Computed values

Within r2SCAN+rVV10//rev-vdW-DF2, the CH3C(CH)NCHCHNC(CH3)CH3 adsorbate on the Al/Ni-terminated NiAl(110) facet (remark: the same calculation in rev-vdW-DF2 missed its lab check) is found to have a formation energy taking CH4(g), NH3(g) and H2(g) as reference states of 9.05 eV. the Ca adatom on CaSi(110) (CrB prototype, Ca-terminated) (ideal surface with the energetically preferred termination) was studied in RPBE (remark: the same calculation in r2SCAN missed its lab check on pure metals' adatoms; this ideal face wouldn't be stable in equilibrium), where its migration barrier parallel to [001] equals 0.70 eV and its Em (⊥ [001]) equals 0.75 eV. Within ωB97M-V//r2SCAN+rVV10, the reaction Al* + 3 F* + SiH4(g) → Al vacancy + AlHF2(g) + SiH3F(g) at a top Al atom (originally bonded to 3 O and 3 F) on fluorinated α-phase Al2O3(0001) with 15.3 F per square nanometre (periodic surface cell, 1.37 nm² in area) (remark: r2SCAN+rVV10 missed its lab check on which materials etch) is found to have a net reaction energy per atom removed of 5.08 eV. Within scalar-relativistic ωB97M-V, a two-atom system of uncharged Rb and Ag in free space (lowest unrestricted SCF solution located) (remark: unlike r2SCAN's) is found to have a number of excess majority-spin electrons at a distance of 0.45 Å of 2, a number of excess majority-spin electrons at a distance of 0.5 Å of 0.00, a number of excess majority-spin electrons at a distance of 0.6 Å of 0.00 and a number of excess majority-spin electrons at a distance of 0.7 Å of 0.00. The reaction Si-CH3 + HF → Si-F + CH4 of one molecule with one Si-CH3 bond in organosilicate glass (SiCOH) with one methyl group to each Si (modelled as Si22C22O33H66) (at one 1.84 Å bond picked as typical, with the attacked Si bonded to 3 O and 1 C, and the leaving C to 3 H and 1 Si at angles of 110°, 111° and 112° to the bond) was studied in r2SCAN+rVV10 (remark: the glass is a bond-switching model), where its ΔE_ZPE (free gas + empty glass → pre-reactive complex) equals 0.07 eV, its zero-point energy correction to the transition-state energy relative to the free gas and the empty glass equals -0.02 eV and its change in zero-point energy on reaction, from the free gas and the empty glass to the reacted glass and the free by-product equals 0.04 eV. Within r2SCAN-D4//ωB97X-D3(BJ), the gas-phase dissociative electron attachment e⁻ + SnMe(OH)2 → SnMe(OH) + OH⁻ (remark: not checked against measurements) is found to have a thermodynamic threshold energy at 0 K of 0.90 eV. Within LAK, C on O's site in a stack of amorphous Al2O3 between W(110) electrodes with 6.2 more O per nm² (1.2 Å from the electrode's outer plane at interface 1, at a site bonded to 1 Al + 3 W, 8.8×10¹³ per cm²) (remark: one site in one model; unstable Bader basins) is found to have a number of electrons transferred from the defect to the electrode (Bader) of -0.39 and a Bader charge on C of -1.89 e. the HF-mediated hydrolysis of the Si–Br bond on halogen-etched silicon in aqueous media (cluster model: SiH(SiH3)2–Br) (associative pathway, 3 additional explicit waters, etchant concentration 1 mol/L) was studied in ωB97M-V/C-PCM//B3LYP-D4 (remark: this method missed its lab check; no saddle was found, so a constrained structure stands in for it), where its Gibbs energy of activation Δ‡G for TS1 measured from the isolated reactants (formation of the Si-O bond, 25 °C) equals 32.5 kJ mol⁻¹. Within TASK, MgZn2-type LuOs2 (remark: not checked against measurements) is found to have a ρλ along the a axis at constant λ of 16.5 ×10⁻¹⁶ Ω m², a ρ₀λ product along c (constant mean free path approximation) of 6.34 ×10⁻¹⁶ Ω m² and a direction-averaged ρ₀λ product (constant mean free path approximation) of 10.8 ×10⁻¹⁶ Ω m². adsorbed atomic I on Si-terminated NiSi2(111) was studied in rev-vdW-DF2 (remark: this method missed its lab check on binding energies), where its harmonic free energy of adsorption at 10 Pa and 200 °C equals -1.53 eV, its harmonic free energy of adsorption at 10 Pa and 300 °C equals -1.32 eV and its harmonic free energy of adsorption at 10 Pa and 400 °C equals -1.12 eV. Within r2SCAN+rVV10, a single P adatom on Cu(100) is found to have a shortest distance to an Cu atom at the transition state of the lowest-barrier hop of 2.13 Å, a saddle-point height over the outermost atom of the clean surface, lowest-energy hopping path of 1.59 Å, a Bader partial charge at the lowest-barrier hop's transition state of -0.31 e and an abs(ms) of the adatom from Hirshfeld partitioning, saddle point of the lowest-barrier hop of 0.00 μ_B. Within r2SCAN+rVV10, a free-standing (001) film of 6 cation layers cut from antipolar orthorhombic (Pbca) HfO2 (indexed on a 10.0 × 5.2 × 5.0 Å cell, with 2 H2O taken up on each face per 52 Å² cell) (remark: not checked against measurements; sensitive to the arrangement of H; the k-mesh can miss a band edge) is found to have an ionization energy (IE) on the side with the higher vacuum energy of 7.14 eV, an E_vac − E_VBM at the surface with the lower E_vac of 6.75 eV, an E_vac − E_CBM at the surface with the higher vacuum level of 2.55 eV, an E_vac − E_CBM on the side where the vacuum level is lower of 2.16 eV and a calculated band-gap energy (counting any surface states) of 4.58 eV.